Simulation summary

| crystal | space group | case | functional | remark | surface energy [J/m²] |
|---|---|---|---|---|---|
| Sc2Te3(010) surface | C2/c | 18.3 Å film | HSE06 | - | 0.31 |
| Zr8NO2(10-10) surface | P-3m1 | 5.8 Å film | r2SCAN | - | 1.58 |
| SnGe4Se4Te(11-20) surface | R3m | 8.0 Å film | HSE06 | - | 0.19 |
| Cs2ScCoBr6 | P-3m1 | (10-10) surface, 6.6 Å film | LDA | doubtful: it includes the strain energy of another functional's geometry | 0.17 |